Calculations on bismuth at a substitutional site (Bi_{Si}) in Si (charge 0, spin 1/2, about Td symmetry, nucleus: Si with 4 Si at 2.36 Å, 5.91 Å from the atom with the most spin, mean of 24 alike) with HSE06 hybrid DFT (remark: the cell is far too small for this state; rough, as it's sensitive to the k-mesh; the isotropic part lacks core polarization) yield an isotropic ²⁹Si hyperfine parameter A_iso of -6.79 MHz and an anisotropic part b of the silicon-29 hyperfine interaction (where A∥ = a + 2b) of -0.14 MHz.
With r²SCAN+rVV10, we obtain for antipolar orthorhombic (Pbca) ZrO2 with Ca on 6.25% of the cation sites and compensating vacancies on 3.12% of the O sites (clamped to the polar phase's (001) plane at 0% biaxial strain, in its own lowest orientation, one quasi-random Zr30Ca2O62 cell) (remark: not checked against measurements) a calculated E_gap (counting any defect levels) of 3.94 eV.
Calculations on an F atom (bonded to W; one of 6 alike) of intact adsorbed WF6 on NH2- and NH-covered beta-phase Si3N4(10-10) (4.5 and 4.5 per nm², respectively) (0.76 nm⁻² coverage) with PBEsol ΔSCF on r²SCAN+rVV10 geometries (remark: its lab check passed, but had no case like this; a bond of the surface opens; less sure, as electrons probably drifted into a level that the hole pulls down) yield a F 1s core ionization energy (relative to the vacuum level of the surface with no adsorbate, calibrated using one experimental peak) of 688.86 eV.
With r²SCAN+rVV10//rev-vdW-DF2, we obtain for CH3OH* → CH3* + OH* on Rh(100) (remark: the same calculation in rev-vdW-DF2 missed its lab check) a forward activation barrier from the adsorbed reactant of 1.41 eV and a transition-state level on the energy profile, with the gas-phase reactant as zero of 0.58 eV.
Calculations on an intermediate of the gas-phase oxidative addition TaHCp2 + GeH4 → TaH2(GeH3)Cp2 (triplet, both the breaking and the forming bonds present) with ωB97X-D3(BJ) yield a S − ΣS(free reactants) at 298 K, 1 bar of -136.2 J/(mol K), a Hirshfeld partial charge summed over the first reactant's atoms of 0.13 e and a summed atomic spin populations Σρ_spin of the reactant 1 fragment of 1.60.
Calculations on the reaction H2O* → OH* + H* on Ir(100) with rev-vdW-DF2 yield a transition-state O–H bond length for the bond being broken of 1.46 Å, an abs(ν_imag) at the TS, rigid slab of 953 1/cm, a net atomic Bader charges summed over the adsorbate in the transition state of -0.17 e and a ZPE correction to E_a,fwd of -0.17 eV.
With HISS, we obtain for the phosphorus-arsenic pair (P_{C}–As_{Si}) in 4H-SiC (at the hexagonal C site and the quasi-cubic Si site, total magnetic moment 0 μB (charge +2) and 1 μB (charge +1), metastable state of charge +2) (remark: the same atoms are lower as another defect; one charge is never the lowest (negative U); the pair isn't bound at some charges; this method missed its lab check) an ε(2+/+) − E_v of 2.95 eV and an E_c − ε(2+/+) of 0.74 eV.
Calculations on Ti impurity in NbN (space group No. 187) (element-rich limits at μ_i = μ_i(pure element) or where a vacancy formation energy reaches zero, other compounds neglected) with r2SCAN meta-GGA (remark: not checked against measurements; this route is in doubt) yield a Nb-rich equilibrium activation enthalpy of interstitial diffusion, with its most stable site as the zero of energy of 11.73 eV and a N-rich equilibrium activation enthalpy of interstitial diffusion, with its most stable site as the zero of energy of 14.39 eV.
Calculations on an ordered monolayer of the sulfonic acid C12H26O3S (R-SO3H → RSO3* + H*, R = dodecyl, H* on a surface anion) on clean GaN(10-10) surface (3.04 molecules/nm², 1 per cell) with r²SCAN+rVV10 on rev-vdW-DF2 geometries (remark: not checked against measurements) yield an energy of reaction per attached molecule starting from the unfunctionalised substrate and the gas (negative if downhill) of -5.02 eV.
With HSE06 on r²SCAN geometries, we obtain for a Zn atom (bonded to 4 O; to 5 O without the defect; 2.44 Å from the defect) at an O vacancy holding two H (charge +2; as one H on metal and a hydroxyl; the missing O was bonded to 2 In and 2 Zn; nearest metals In at 2.1 Å, Zn at 2.1 Å, Zn at 2.4 Å, In at 2.8 Å and Zn at 3.0 Å) in a-In-Zn-O (cation ratio In:Zn = 1:2) (remark: such values missed their lab check; a learned potential made the glass) a ⁶⁷Zn quadrupolar coupling constant C_Q of 32.5 MHz.
With harmonic transition-state theory on rev-vdW-DF2, we obtain for CH3CCCCH2* → CH3CC* + CH2C* on the (110) face of RhAl, Al/Rh-terminated, with 4.9 AlCl nm⁻² preadsorbed (slab area 1.01 × 10⁻¹⁴ cm² per cell) (remark: this method missed its lab check on clean surfaces' barriers; an adsorbed state may be short-lived) a decadic logarithm of the forward rate coefficient in s⁻¹ at 200 °C of 1.5, a decadic logarithm of the forward rate coefficient in s⁻¹ at 300 °C of 3.8 and a decadic logarithm of the forward rate coefficient in s⁻¹ at 400 °C of 5.4.
With r²SCAN+rVV10, we obtain for an isolated slab with 6 metal-atom layers built from bulk antipolar Pbca HfO2 in the (010) orientation (Miller indices referred to a 10.0 × 5.2 × 5.0 Å cell, 5 H2O adsorbed per 50 Å² surface cell on each side) (remark: this method missed its lab check; the bare film is only metastable) a binding energy per adsorbed H2O relative to the pristine film (negative for favorable binding) of -1.577 eV.
With r²SCAN on r²SCAN+rVV10 geometries, we obtain for a surface Pt atom (bonded to H and 9 Pt; 0.1 Å above the adsorbate-free surface's top heavy atom) beside the adsorbed product of the step NH2* → NH* + H* (earlier: NH2 is adsorbed alone) on clean Pt(111) surface (0.94 nm⁻² coverage) (remark: the program warned about the relaxation's electronic state; the product may have lower forms) a Bader effective charge of platinum in the ground state of -0.05 e and a final-state Bader charge of Pt, including the core-hole charge of -0.04 e.
Calculations on an ordered monolayer of the carboxylic acid C11H5F17O2 (R-COOH → RCOO* + ½ H2, R = 1H,1H,2H,2H-perfluorodecyl) on bare RuAl(110) (2.66 molecules per nm², 1 per cell) with rev-vdW-DF2 (remark: r2SCAN+rVV10's magnetism here may be an artefact) yield a number of gauche defects in the chains of 1 per cell, an average number of molecule–surface bonds of 2 per molecule and an average O–Ru bond length (molecule–surface) of 2.11 Å.
With LAK on r²SCAN geometries, we obtain for a Ga atom (bonded to 5 O; 3.94 Å from the defect) at an O vacancy holding two H (charge 0; as two H on metals; the missing O was bonded to 3 Ga; nearest metals Ga at 1.9 Å, Ga at 2.0 Å, Ga at 2.1 Å, Ga at 3.7 Å and Ga at 3.9 Å) in a-In-Ga-O (cation ratio In:Ga = 1:5) (remark: such values missed their lab check; a learned potential made the glass) a C_Q(⁷¹Ga) of -14.6 MHz.
With HSE06 on r²SCAN geometries, we obtain for an O atom (bonded to 2 In and 2 Zn; 3.81 Å from the defect) at an O vacancy holding one H (charge +1; as H on metal; the missing O was bonded to 3 In; nearest metals In at 1.9 Å, In at 2.3 Å, In at 2.6 Å, Zn at 3.3 Å and Zn at 3.3 Å) in amorphous In-Zn oxide (In:Zn = 1:1) (remark: such values missed their lab check; a learned potential made the glass; includes a lasting rearrangement of the glass) a ¹⁷O quadrupolar coupling constant C_Q of -1.38 MHz.